Compound, Space group, Theory, Number of electrons in occupied 5d states per La atom, Band center ε_5d − E_F of occupied La states [eV], Number of electrons in occupied 4f states per La atom, Band center ε_4f − E_F of occupied La states [eV], Number of electrons in occupied 4s states per As atom, Band center ε_4s − E_F of occupied As states [eV]
As3 La8 N1 S3, "R-3m, no. 166", r²SCAN+rVV10, 1.9, -2.47, 0.2, -2.27, 1.4, -10.38